Calculated properties

Compound, Space group, Case, Theory, Result
Ti2Nb3N5, I4/mmm, -, "a learned potential, on a structure that the potential relaxed and DFT didn't", "MLIP-relaxed volume (no DFT relaxation) 10.11 Å3/atom; MLFF formation energy E_form of the MLFF-optimised structure without DFT re-optimisation -1.380 eV per atom; ML-potential decomposition energy (negative if stable, structure relaxed by the potential and not by DFT) 104 meV per atom"
Cu2TiTa3O11, Cc, temperature: 300, r2SCAN+U, "4-phonon to total scattering rate ratio τ_4ph⁻¹/τ_tot⁻¹ for heat-carrying modes (phonon BTE, r2SCAN+U, 300 K) 11.5 %; mean free path at which the normalized cumulative κph reaches 0.5 at 300 K in r²SCAN+U BTE calculations 11.4 nm"
CuZn2Au3Si2Te8, P-4, "ion: Au, by: vacancy, directions: 1", "r2SCAN (on a learned potential's structures, which DFT didn't relax again where its forces were small, with any size correction from that potential's own relaxations)", Au vacancy migration barrier along the lowest-energy path 0.70 eV
Be2Al3BS8, P1, -, HSE06, computed bandgap energy 3.9 eV